Compound  Space group  Theory  Result  measured
CaSiF6  Cmc21  r2SCAN  crystal density 3.18 g cm⁻³; decomposition energy ΔE_d (compound minus competing phases) 36 meV atom⁻¹; E_coh per atom 5.24 eV atom⁻¹  CaSiF6 (phase not stated): density = 2.66 g/cm³ (291 K)
TlAuSe3  C2/c  r²SCAN+rVV10  crystal density 7.80 g cm⁻³; E_coh per atom 2.99 eV atom⁻¹  -
YbNbO4  C2/c  PBE  ΔH_f -2.87 eV atom⁻¹  -
Rb2Be3(CN2)4  C222  r2SCAN  magnetic moment 0.00 μ_B/atom  -